Calculated properties

SnPb₃Te₄ in R-3m was studied in HSEsol, where its calculated E_g (direct) equals 0.886 eV.
B₄PAsSb₂ in R3m (uniaxial [11-20] strain of +1%, laterally clamped) was studied in PET-OMAD-S+D3(BJ) (machine-learned potential), where its strain-induced change in total energy equals 1.165 meV/atom and its axial stress under uniaxial loading (tensile positive) equals 2.438 GPa.
Ba2SeH2 in P-3m1 was studied in HSE06 (remark: without LO-TO splitting), where its ω_max(Γ) equals 751 cm-1.
CaTl2I4 in C2/m (-3.6% uniaxial strain along [010], other dimensions held) was studied in optB88-vdW (remark: doubtful: it relaxed to a cell whose proportions differ from the given one's by over 8%), where its strain-induced change in total energy equals 5.902 meV/atom and its axial stress under uniaxial loading (tensile positive) equals -1.371 GPa.
Within SG4, VZrTi₂Ge₂ in P-4m2 is found to have a mean density of states in a window of roughly ±0.2 eV centred on E_F of 0.866 states/eV per atom.
BaCoNiSb2 in I-4m2 was studied in rev-vdW-DF2+SOC, where its mean density of states in a window of roughly ±0.2 eV centred on E_F equals 1.024 states/eV per atom, its largest atomic spin magnetic moment equals 0.761 μ_B and its magnitude of the largest atomic orbital magnetic moment equals 0.098 μ_B.
Within BEEF-vdW, NbTaLu₄K₂O₁₂ in Cm (remark: doubtful) is found to have an effective mass of electrons of 3.32 m0.
Within PBEsol, SnAlNaS₄ in I-4 is found to have a bulk modulus B of 21 GPa.
Within MACE-MPA-0 (machine-learned potential), Ga₂CuPd in P4/mmm is found to have a formation enthalpy of -0.3 eV/atom.
defect chalcopyrite In₂ZnTe₄ was studied in PET-OMAD-S (machine-learned potential), where its bulk modulus B equals 30 GPa.
Within PBEsol, KCsS in R-3m is found to have a bulk modulus B of 17 GPa.
Within PET-MAD-S 1.6 (machine-learned potential), Zr₂P₂O in C2/m ((100)-plane biaxial strain: -1%) is found to have a strain-induced change in total energy of 2.696 meV/atom and an average in-plane stress (σ_xx + σ_yy)/2 (tensile > 0) of -2.283 GPa.
Within HSE06+D3(BJ), YTiBr6 in R3 (remark: doubtful: it includes the strain energy of another functional's geometry) is found to have an E_mix (ref. YBr₃ and TiBr₃, both R-3) of 9.747 meV/atom.
Within r2SCAN, ZnMgLi₂As₂ in P-4m2 (1/1 SL) is found to have a formation enthalpy of -0.8 eV/atom.
Sn₃Ag₆Au₂Cu in C2/m was studied in PBEsol, where its mean density of states in a window of roughly ±0.4 eV centred on E_F equals 0.308 states/eV per atom, its Hill-averaged shear modulus G_H equals 24.63 GPa, its Young's modulus E in the Hill approximation equals 68.78 GPa, its highest Γ-point phonon frequency of the simulation cell equals 162.0 cm-1, its Poisson's ratio ν_H in the Hill approximation equals 0.396 and its longitudinal wave velocity of the polycrystalline aggregate equals 3.548 km/s.
TiP₄ in C2/m was studied in vdW-DF3-opt1, where its V/N equals 17 A^3/atom.
NbTa₄TiC₆ in P3m1 was studied in PBEsol, where its minimum optical phonon frequency ω_min at the Γ point (imaginary modes negative) equals 82.90 cm-1, its e-ph resistivity at 300 K (I ∥ ab) equals 18.27 μΩ·cm, its 300 K lattice-scattering resistivity along c equals 19.48 μΩ·cm, its electron-phonon mass enhancement parameter λ equals 0.672 and its electronic mean free path at T = 300 K equals 4.775 nm.
RuIr in Pmmn was studied in HSE06 (remark: doubtful), where its Fermi-surface average of v_F equals 7.321 10⁵ m/s.
orthorhombic Ga₂Se₃ was studied in r2SCAN (remark: without LO-TO splitting), where its ω_max(Γ) equals 280 cm-1.
Within PBEsol, Zn₂Cd₂Mg₂SeS₅ in P1 is found to have a formation enthalpy of -0.9 eV/atom.
Within MS2, AlPtRuTi in F-43m is found to have a V/N of 14 A^3/atom.
Within r2SCAN, AgPt₂Zr in P4/mmm is found to have a mean density of states in a window of roughly ±0.2 eV centred on E_F of 0.270 states/eV per atom, a Fermi-surface average of v_F of 7.124 10⁵ m/s, a ħω_p (directional average) of 4.765 eV, an ab-plane unscreened plasma frequency of 5.141 eV, a bare c-axis plasma frequency ω_p,c of 3.908 eV and a ρ × λ (directional average) of 16.59 10⁻¹⁶ Ω m².
Within PBEsol, Rb2TaNbS6 in Imm2 (remark: doubtful: the cell and its end members may not have kept one structure) is found to have an E_mix (ref. RbNbS₃ and RbTaS₃, both Amm2) of 10.30 meV/atom.
Within HSE06, CoAuK₂O₄ in Pm is found to have a calculated E_g of 4.0 eV.